Calculated properties

Task: estimate the r2SCAN+rVV10 result for a Rh(001) coating on MgO(110) (rock salt type).
Answer: spacing 2.12 Å

Q: What does r2SCAN+rVV10 give for NbIr3(100) [Pm-3m] grown on B4C(010) [Cm] (remark: this method failed a lab check: work of separation)?
A: The work of separation is 4.51 J/m².

Task: estimate the hybrid DFT (HSE06) result for N substituting for Si at the NiSi(100)/Si(111) interface (1.3×10¹⁴ cm⁻²) (remark: another sort of site lies lower; the contact is strongly strained; an idealized interface; the same calculation in r2SCAN failed its lab check).
Answer: segregation energy (from the interior of NiSi) -3.65 eV

Task: estimate the DFT (r2SCAN) result for crystalline NbYC2 on Al2O3, with 4.5 interfacial O atoms per nm² (remark: a learned potential made the glass; this method failed its lab check).
Answer: effective work function 3.672 eV

Q: What does r2SCAN+rVV10 give for GeO2(10-10) [P3121] grown on single-layer MoSe2 (remark: this method missed its lab check)?
A: The static permittivity of the film's bulk crystal along the normal is 6.02 and the electronic permittivity of the film's bulk crystal along the normal is 2.99.

Task: estimate the HSE06 + spin-orbit coupling result for a Ga0.8125In0.1875Sb/Al0.3125In0.6875Sb heterostructure, coherently strained to (001)-oriented Ga0.8125In0.1875Sb.
Answer: electron barrier from the first layer into the second 0.352 eV, hole barrier from the first layer into the second -0.015 eV, calculated first layer's gap 0.372 eV and calculated second layer's gap 0.709 eV

Q: What does r2SCAN+rVV10 with HSE06 band edges give for the AgScO2(01-12) [R-3m]/ZnS(110) [F-43m] heterojunction?
A: The valence offset (film less substrate) is -0.20 eV and the conduction offset (film less substrate) is -0.09 eV.

Q: What does DFT (r2SCAN) give for Ta2B on a CdS(0001) substrate?
A: The interface energy is 0.72 J/m².

Task: estimate the r2SCAN+rVV10 result for Pnma NiSi(001) on I-42m Zr3GeO8(001) (remark: this method failed a lab check: work of separation).
Answer: work of separation 1.82 J/m²

Task: estimate the r2SCAN+rVV10 result for Fm-3m Pt(110) on Cmcm La3TaO7(001) (remark: this method failed a lab check: work of separation).
Answer: work of separation 1.93 J/m²

Task: estimate the r2SCAN with HSE06 band edges result for Ti5Si3 on Si(110), with segregated Te (remark: this method failed its lab check).
Answer: electron barrier 0.22 eV and hole barrier 0.90 eV

Q: What does HSE06 + spin-orbit coupling give for a ZnSe/Cd0.25Mg0.75S0.75Se0.25 heterostructure, coherently strained to (110)-oriented ZnSe?
A: The electron barrier from the first layer into the second is 0.118 eV, the hole barrier from the first layer into the second is 0.877 eV, the calculated first layer's gap is 2.323 eV and the calculated second layer's gap is 3.318 eV.

Q: What does r2SCAN+rVV10 give for Ti(0001) [P63/mmc] grown on Gd3NbO7(100) [Cmcm]?
A: The shortest distance across is 1.90 Å and the interface dipole is 2.72 eV.

Task: estimate the r2SCAN+rVV10 result for NiO(100) [Fm-3m] grown on MgGeP2(001) [I-42d].
Answer: work of separation 1.07 J/m², shortest distance across 2.01 Å and interface dipole -0.61 eV

Q: What does DFT (r2SCAN) give for Mo3Co on ZrO2 (remark: a learned potential made the glass; this method failed a lab check: effective work function on HfO₂)?
A: The effective work function is 4.042 eV.

Task: estimate the DFT (r2SCAN) result for GdB2 on a BP(001) substrate.
Answer: interface energy 0.96 J/m²

Q: What does r2SCAN+rVV10 give for PtGe2(110) [Pnnm] grown on ZrO2(110) [Pca21] (remark: this method failed a lab check: work of separation)?
A: The work of separation is 0.94 J/m².

Q: What does r2SCAN with HSE06 band edges give for MoSi2 on H-terminated diamond(111) (remark: this method failed its lab check)?
A: The electron barrier is 4.77 eV and the hole barrier is 0.53 eV.

Q: What does r2SCAN+rVV10 give for Ga2AsP(100) [P-4m2] [zincblende (110)] grown on Ca3AsN(100) [Pnma]?
A: The work of separation is 1.45 J/m², the shortest distance across is 1.85 Å and the interface dipole is 3.40 eV.

Q: What does HSE06 + spin-orbit coupling give for a Ga0.8125Al0.1875N/In0.125Al0.4375Ga0.4375N heterostructure, coherently strained to (0001)-oriented GaN?
A: The electron barrier from the first layer into the second is -0.082 eV, the calculated first layer's gap is 3.572 eV and the calculated second layer's gap is 3.548 eV.

Q: What does r2SCAN+rVV10 with HSE06 band edges give for TiGe2(010) [Fddd]/PbCl2(001) [Pnma] (remark: this method failed a lab check: a barrier's change between two metals on one substrate)?
A: The hole barrier is 3.53 eV.

Task: estimate the dielectric-dependent PBE0 result for Mg0.9Zr0.1O1.1/GaN (remark: a learned potential made the glass).
Answer: calculated insulator gap 5.732 eV

Task: estimate the r2SCAN+rVV10 with HSE06 band edges result for R3m BaTiO3(11-20) on Pnma ScAlO3(100).
Answer: valence offset (film less substrate) 0.75 eV and conduction offset (film less substrate) -2.11 eV

Task: estimate the r2SCAN+rVV10 with HSE06 band edges result for MoSi2(110) [I4/mmm]/Mg3Sb2(0001) [P-3m1] (remark: this method failed a lab check: a barrier's change between two metals on one substrate).
Answer: electron barrier 0.19 eV and hole barrier 0.33 eV